First-principles data

1. Pd₃ZnIn₂ (P3̄m1): r2SCAN, for the best-conducting or the mean polarisation (remark: above a zero of ε1 at 2.44 eV that is too damped to count) ħω_p of the lowest plasmon (most conductive polarisation or polarisation average) 12.08 eV
2. In₄Sn (R3̄m): r2SCAN+rVV10, for the best-conducting or the mean polarisation ħω_p of the lowest plasmon (most conductive polarisation or polarisation average) 11.57 eV
3. Na2HgBi (Fm-3m): r2SCAN+rVV10, for the best-conducting or the mean polarisation (remark: above a zero of ε1 at 4.38 eV that is too damped to count) ħω_p of the lowest plasmon (most conductive polarisation or polarisation average) 5.39 eV
4. IrGaGe (F4̄3m): r2SCAN, for the best-conducting or the mean polarisation ħω_p of the lowest plasmon (most conductive polarisation or polarisation average) 19.66 eV